Task: estimate the hybrid DFT (HSE06) result for a palladium interstitial defect in 4H-SiC (remark: a lower state may be missing; less sure for a partly filled d or f shell; the host's gap may be too narrow; this method missed its lab check).
Answer: transition level above valence band (+1/0) 0.92 eV and transition level below conduction band (+1/0) 2.22 eV

Q: What does HISS give for a carbon interstitial defect in baddeleyite-type HfO₂ (total magnetic moment 1 μB for q = +3 and 0 μB for q = +2, metastable configuration at q = +3) (remark: one charge is never the lowest (negative U); this method missed its lab check)?
A: The transition level above valence band (+3/+2) is 1.29 eV and the transition level below conduction band (+3/+2) is 5.28 eV.

Task: estimate the dielectric-dependent range-separated hybrid r2SCAN result for Ge-for-Sn substitution in a freestanding 1T-phase SnSe₂ monolayer (remark: depends on the cell's size; such values missed their lab check).
Answer: transition level above valence band (0/-1) 2.10 eV, transition level below conduction band (0/-1) 0.26 eV and transition level relative to the vacuum level (0/-1) -4.94 eV

Q: What does r2SCAN with HSE06 band edges give for chromium substituting for zirconium in ZrO₂ (Pca2₁, orthorhombic) (remark: less sure for a partly filled d or f shell; the host's gap may be too narrow; this method missed its lab check)?
A: The transition level above valence band (-1/-2) is 4.44 eV and the transition level below conduction band (-1/-2) is 1.06 eV.